| Crystal | Symmetry | Case | Functional | Remark | Result |
|---|---|---|---|---|---|
| tetragonal TiO₂(110) surface | I4₁/amd | anatase structure, 16.0 Å slab, relaxed in the 1×1 cell, cut between atomic planes 1.34 Å apart, with Ti and O outermost on both sides | r2SCAN | may depend on the slab's thickness; the clean faces are a reconstruction, which may need heat to form; on a k-mesh that may miss the band edges | computed slab band gap including surface states 2.22 eV |
| (2×1)-reconstructed Ge(100) surface with each dimer capped by one OH and one H and all OH on the same side of the row | - | band of the O-H stretch of weakly hydrogen-bonded OH bonded to Ge and Hf (one mode per cell) at the reacting site after the step O-H* + HfCl4 → O-HfCl3* + HCl, slab model with a cell area of 1.3 nm² | PBEsol | not checked against measurements; the product may have lower forms; rough, from few k-points | in-plane IR intensity per cell (x + y) 18 km/mol |